{"compound": "Co3Cu8Ni", "space_group": "P-3m1", "method": "BEEF-vdW", "enthalpy of formation [eV atom⁻¹]": 0.09}
{"compound": "AsAuCd", "space_group": "P3m1", "method": "r²SCAN", "density of states N(E) averaged over approximately E_F ± 0.2 eV [states/eV per atom]": 0.353, "mean Fermi velocity ⟨v_F⟩ [10⁵ m/s]": 8.678}
{"compound": "SrAgSi", "space_group": "P63/mmc", "method": "WC", "remark": "without LO-TO splitting", "maximum zone-center phonon frequency (no LO-TO splitting) [cm^-1]": 282}
{"compound": "As4Ga3In2Sb", "space_group": "R3m", "method": "PET-OMat-S+D3(BJ) (machine-learned potential)", "elastic stiffness c44 [GPa]": 25.36, "VRH Poisson's ratio": 0.287, "H_V (empirical estimate) [GPa]": 4.068, "v_L (polycrystal) [km s⁻¹]": 4.080, "transverse elastic wave velocity in the polycrystal [km s⁻¹]": 2.229, "θ_D^el [K]": 248.7}
{"compound": "ZnNiO2", "space_group": "Pmmm", "method": "rigid-ion Morse (force field)", "incompressibility [GPa]": 192}
{"compound": "lanthanum yttrium oxide", "space_group": "C2/m", "method": "HSE06", "computed E_gap [eV]": 5.48}
{"compound": "BiCa3Pb6Sb2", "space_group": "C2/m", "method": "r²SCAN", "remark": "without LO-TO splitting", "maximum zone-center phonon frequency (no LO-TO splitting) [cm^-1]": 164}
{"compound": "As8Si5Sn", "space_group": "Pm", "method": "r2SCAN+SOC", "density of states N(E) averaged over approximately E_F ± 0.4 eV [states/eV per atom]": 0.172}
{"compound": "hafnon (hafnium silicate)", "system": "biaxial ε_∥ = +2%, (110) plane", "method": "r²SCAN", "wavenumber of the lowest-lying optical phonon at the Brillouin zone centre (negative if imaginary) [cm^-1]": 140.3}
{"compound": "Al2As2Ga2SeSn", "space_group": "C2", "method": "evGW0@r2SCAN", "computed E_gap [eV]": 1.54}
{"compound": "Hf4Mo", "space_group": "R-3m", "method": "MACE-MPA-0 (machine-learned potential)", "volume per atom [Å³/atom]": 20.9}
{"compound": "Ga2Se2S", "space_group": "Cm", "system": "-4.5% biaxial strain in the (100) plane, other dimensions held", "method": "rVV10", "computed E_gap [eV]": 0.81}
{"compound": "Zr2CO", "space_group": "P4mm", "method": "SevenNet-l3i5 (machine-learned potential)", "elastic stiffness c44 [GPa]": 65.04, "VRH Poisson's ratio": 0.325, "v_L (polycrystal) [km s⁻¹]": 7.021, "transverse elastic wave velocity in the polycrystal [km s⁻¹]": 3.575, "θ_D^el [K]": 507.4}
{"compound": "FrK2I2Br", "space_group": "Cm", "method": "r²SCAN", "volumetric mass density [g cm⁻³]": 3.751, "mean distance to the closest neighbouring atom [Å]": 3.510, "unit cell dimension a [Å]": 26.77, "unit-cell edge length b [Å]": 5.063, "unit cell dimension c [Å]": 8.778, "lattice parameter β (conventional cell) [degrees]": 109.1}
{"compound": "Al4As3InP2", "space_group": "R3m", "method": "PBEsol", "incompressibility [GPa]": 73}
{"compound": "Fe2NiTa", "space_group": "P4/mmm", "system": "under 2.5 GPa", "method": "PBEsol+DMFT", "maximum long-time d-shell magnetic moment in the paramagnetic phase [μB]": 0.847, "largest instantaneous d-electron local moment [μB]": 1.917, "ratio of the quasiparticle effective mass to the band mass": 2.096}
{"compound": "Cd2Ga2S5", "space_group": "P-3m1", "method": "LDA", "incompressibility [GPa]": 55}
{"compound": "MoVN2", "space_group": "P-6", "method": "r²SCAN", "phonon-limited basal-plane resistivity at 300 K [micro-ohm cm]": 16.23, "e-ph resistivity at 300 K (I ∥ c) [micro-ohm cm]": 12.83, "electron-phonon coupling parameter": 0.433, "electronic mean free path at T = 300 K [nm]": 6.348}
{"compound": "CuRuW2", "space_group": "Cmmm", "method": "PBEsol", "wavenumber of the lowest-lying optical phonon at the Brillouin zone centre (negative if imaginary) [cm^-1]": 49.91, "electron-phonon coupling parameter": 0.440, "electronic mean free path at T = 300 K [nm]": 7.490}
{"compound": "Ba2C4CaO12Sr", "space_group": "Pm", "method": "r²SCAN", "remark": "doubtful", "hole effective mass (harmonic mean over directions) [m_0]": 2.675}
{"compound": "MgP2Sn", "space_group": "I-42d", "method": "PBEsol", "enthalpy of formation [eV atom⁻¹]": -0.30}
{"compound": "Zr2NiSi2", "space_group": "P4/mbm", "method": "PET-OMat-S (machine-learned potential)", "remark": "without LO-TO splitting", "maximum zone-center phonon frequency (no LO-TO splitting) [cm^-1]": 433}
{"compound": "SrGe2Se3", "space_group": "P-3m1", "method": "MS-B86bl", "volume per atom [Å³/atom]": 25.5}
{"compound": "Mg2SSe", "space_group": "R-3m", "method": "r²SCAN", "elastic stiffness c33 [GPa]": 145.8, "elastic stiffness c44 [GPa]": 50.32, "VRH Poisson's ratio": 0.215, "v_L (polycrystal) [km s⁻¹]": 6.377, "transverse elastic wave velocity in the polycrystal [km s⁻¹]": 3.843, "θ_D^el [K]": 474.7}
{"compound": "Al3Ca3CoCu2Sr3", "space_group": "Cm", "system": "under 1 GPa", "method": "r2SCAN+rVV10", "density of states N(E) averaged over approximately E_F ± 0.4 eV [states/eV per atom]": 0.832}
{"compound": "Cl4I2InNa3", "space_group": "P-1", "system": "biaxial ε_∥ = +3%, (001) plane", "method": "PET-OMAD-S+D3(BJ) (machine-learned potential)", "strain energy per atom [meV atom⁻¹]": 4.540, "average in-plane stress (σ_xx + σ_yy)/2 (tensile > 0) [GPa]": 0.889}
{"compound": "Co4GeSi3Y4", "space_group": "I4mm", "method": "PBEsol", "volume per atom [Å³/atom]": 17.0}
{"compound": "cesium hexafluoroosmate(V)", "space_group": "R-3", "system": "-3% axial strain in the [1-100] direction", "method": "r2SCAN0", "maximum atom-resolved spin moment [μB]": 2.397}
{"compound": "SrPdF6", "space_group": "Fm-3m", "system": "+3% biaxial strain in the (001) plane", "method": "r²SCAN", "static relative permittivity": 5.1}
{"compound": "BaAu2Te2", "space_group": "I4/mmm", "method": "TM", "computed lowest direct bandgap [eV]": 0.286}
{"compound": "As2HfRu2", "space_group": "I4/mmm", "method": "r²SCAN", "wavenumber of the lowest-lying optical phonon at the Brillouin zone centre (negative if imaginary) [cm^-1]": 43.75}
{"compound": "InCuS2", "space_group": "P3m1", "method": "HSE06", "computed lowest direct bandgap [eV]": 1.750, "experiment": "InCuS2 (chalcopyrite, I-42d): band gap = 1.53 eV"}